Calculated properties

## alpha-Al2O3 (space group R-3c, No. 167), (N_O–Ge_Al) defect complex, charge -1, spin 1/2, about C1 symmetry, nucleus: Ge with 1 N at 1.79 Å and 4 O at 1.98 to 2.21 Å, part of the defect and with the most spin
DD-PBE0 on HSE06 geometries results
remark: this charge is never the stable one; the isotropic part lacks core polarization
⁷³Ge isotropic HF parameter a: -1326 MHz
uniaxial part (A∥ − A_iso)/2 of the Ge-73 hyperfine tensor: -12.2 MHz

## bare RuAl(110), ordered monolayer of the phosphonic acid C6H7O3P (R-PO(OH)2 → RPO3H* + ½ H2, R = phenyl), 3.19 molecules per nm², 2 per cell
rev-vdW-DF2 results
remark: not checked against measurements; r2SCAN+rVV10's magnetism here may be an artefact
φ (uncoated substrate): 4.95 eV

## Ti(CH3)* + H* → Ti* + CH4* on Ti5Si3(0001) (mixed Si/Ti termination)
rev-vdW-DF2 results
remark: this method puts whole depositions too far uphill; the program warned about an electronic state
energy of reaction with all species adsorbed separately: 1.31 eV

## GaN(10-10) terminated with one F per top Ga and one H per top N, after adsorption of 2.0 HF per nm², removal of one surface atom as NH3(g), surface unit cell of 0.99 nm²
rev-vdW-DF2//r2SCAN+rVV10 results
remark: not checked against measurements; an upper bound
lowest removal energy found among the sites, with any ligands supplied by the surface: 2.56 eV

## lone Ir ad-atom on Au(100)
transition-state theory on RPBE with r2SCAN+rVV10's prefactor results
remark: the same calculation in r2SCAN+rVV10 missed its lab check on barriers; the adatom is metastable, as it's lower once it enters or rearranges the surface; functionals disagree on its spin
single-path hopping rate in the most favourable direction at 25 °C: 7.9e-12 s⁻¹
single-path hopping rate in the most favourable direction at 100 °C: 4.5e-07 s⁻¹
single-path hopping rate in the most favourable direction at 250 °C: 0.12 s⁻¹
single-path hopping rate in the most favourable direction at 400 °C: 120 s⁻¹

## zinc blende GaAs, (Si_As–Ga_As) defect complex, lowest-energy configuration for each charge state
HSE results
remark: the spin is unsure
ΔE^f (q = +1, EF = Ev, hydrostatic, ΔV/V0 = -1.5%): 59 meV
ΔE^f (q = +1, EF = Ev, hydrostatic, ΔV/V0 = +1.5%): -66 meV
strain-induced shift in formation energy for the lowest-energy defect orientation, uniaxial stress along [110], -1% strain, q = +1, EF = E_VBM: 28 meV
strain-induced shift in formation energy for the lowest-energy defect orientation, uniaxial stress along [110], +1% strain, q = +1, EF = E_VBM: -7 meV

## wurtzite ZnO (space group P6_3mc, No. 186), Re_Zn center, charge +3, spin 1, about C3v symmetry, nucleus: Zn with 4 O at 1.90 to 2.23 Å, 3.11 Å from the atom with the most spin, mean of 3 alike
PBEsol on HSE06 geometries results
remark: the isotropic part lacks core polarization
⁶⁷Zn isotropic hyperfine interaction A_iso: 15.6 MHz
Zn-67 anisotropic HFCC A_dip (A∥ = A_iso + 2A_dip): 0.38 MHz

## bare cubic TaN(100), distorted, C atom (bonded to 3 H and C; one of 2 alike) of intact adsorbed AlMe2(OiPr), coverage 0.65 per nm²
r2SCAN ΔSCF on r2SCAN+rVV10 geometries results
remark: not checked against measurements; the thin slab distorts; the surface is metastable, as it has a lower form; the slab is probably too thin, so it may be 0.4 eV off; the hole is probably overscreened in this small cell
core-level C 1s binding-energy shift (relative to C bonded to 3 H and C in gaseous AlMe2(OiPr), after adding the adsorbate-free surface's work function): -1.07 eV
final-state (screening) part of the C 1s shift (relative to C bonded to 3 H and C in gaseous AlMe2(OiPr), after adding the adsorbate-free surface's work function): -1.69 eV

## Al(CH3)2Cl2* + ZrCl3* → Zr(CH3)Cl3* + Al(CH3)Cl2* on the Al-terminated (110) surface of D0₂₃ ZrAl3
harmonic transition-state theory on optB88-vdW//rev-vdW-DF2 results
remark: the same calculation in rev-vdW-DF2 missed its lab check on barriers; the saddle is only one stage's, and another may be higher; DFT didn't follow the whole path
log10 of the forward rate constant in site⁻¹ s⁻¹ at 200 °C and unit coverages: 4.9
log10 of the forward rate constant in site⁻¹ s⁻¹ at 300 °C and unit coverages: 6.1
log10 of the forward rate constant in site⁻¹ s⁻¹ at 400 °C and unit coverages: 7.0
log10 of the reverse reaction rate per site in s⁻¹ at unit coverages and 300 °C: 0.6

## 4H-SiC(0001), with one OH on each top Si atom, ordered monolayer of the silanetriol C6H8O3Si (O-H* + R-Si(OH)3 → O-Si(OH)2R* + H2O, R = phenyl), 3.49 molecules per nm², 2 per cell
BEEF-vdW on rev-vdW-DF2 geometries results
remark: this kind of calculation missed its lab check; on the hexagonally stacked one of this polytype's two terraces; such changes were mostly too negative; the silanes aren't cross-linked; the uncoated slab has two close forms, which differ in work function
change in work function after coating, taken as the vacuum-level step with band bending neglected: -0.07 eV

## Ru(DMPD)2/H2 thermal ALD process for Ru on Ru(10-11), doses: 10 Pa for 2 s then 100 Pa for 10 s, with 5 s purges, dmpd: 2,4-dimethylpentadienyl
a mean-field microkinetic model on rev-vdW-DF2 (worse than guessing on published processes) results
remark: this model missed its lab check; the model has no sink for the precursor's carbon, so any that stays limits growth; no growth of Ru, with solid C favoured; that may be false, as this functional puts deposition too far uphill
net growth per cycle (GPC) of Ru at 100 °C: 0.00 atoms/nm²
net growth per cycle (GPC) of Ru at 200 °C: 0.026 atoms/nm²

## β-Si3N4(10-10) with surface densities of 4.5 nm⁻² for NH2 and 4.5 nm⁻² for NH, band of the antisymmetric N-H stretch of hydrogen-bonded NH2 bonded to Si (2 modes per cell) at the reacting site before the step N-H* + SiMe3(NMe2) → N-SiMe3* + HNMe2, 1.3 nm² supercell
rev-vdW-DF2 results
remark: such values missed their lab check in r2SCAN+rVV10
harmonic vibrational frequency (intensity-weighted average): 3420 cm⁻¹

## aqueous PAA oxidation of the Si-C bond of SiF3-CH2SiH3, cluster model of SiC or SiCO, microsolvated by 3 additional H2O, c(etchant) = 1 mol/L, oxidation in multiple steps
ωB97M-V/SMD//B3LYP-D4 results
remark: this method missed its lab check; probably too high, as this functional overestimates saddles with a long O-O bond
ΔE(TS2) relative to separated reactants, C-O formation with Si-C and O-O cleavage: 62.3 kJ/mol

## α-quartz GeO2 (space group P3121), Al on Ge's site, charge 0, spin 1/2, about C1 symmetry, nucleus: Ge with 4 O at 1.71 to 1.75 Å, 3.48 Å from the atom with the most spin
HSE results
remark: HSE06, which gave the structure, may spread the hole too far; the isotropic part lacks core polarization
⁷³Ge principal hyperfine coupling constant of smallest magnitude: 0.73 MHz
⁷³Ge principal hyperfine coupling constant of intermediate magnitude: 0.89 MHz
principal ⁷³Ge HFCC of greatest magnitude: 0.91 MHz

## amorphous In-Ga-Zn oxide (In:Ga:Zn = 2:1:3), O atom (bonded to 2 In and 3 Zn; to 1 In and 3 Zn without the defect; 3.71 Å from the defect) at an O vacancy holding one H (charge -1; as H on metal; the missing O was bonded to 1 Ga and 3 Zn; nearest metals Ga at 1.8 Å, Zn at 1.9 Å, Zn at 2.5 Å, Zn at 2.9 Å and Zn at 3.3 Å)
HSE06 on r2SCAN geometries results
remark: such values missed their lab check; a learned potential made the glass; it may ionize in a larger cell; metals trap two of the electrons, and in HSE06 such forms are almost never as stable as charge +1
¹⁷O QCC (C_Q): 1.48 MHz

## amorphous In-Ga-Zn-O (In:Ga:Zn = 1:1:4), In atom (neighbours O at 2.11, 2.12, 2.14, 2.18 and 2.24 Å; nearest metal Zn at 3.13 Å; 2.67 Å from the defect) at interstitial H (charge +1; as a hydroxyl; nearest metals Zn at 2.4 Å, Zn at 2.4 Å, Zn at 2.4 Å, Zn at 2.6 Å and In at 2.7 Å)
HSE06 on r2SCAN geometries results
remark: such values missed their lab check, which had only other elements; a learned potential made the glass; includes a lasting rearrangement of the glass
nuclear quadrupole interaction constant C_Q(¹¹⁵In): 289 MHz
asymmetry parameter of the nuclear quadrupole interaction: 0.29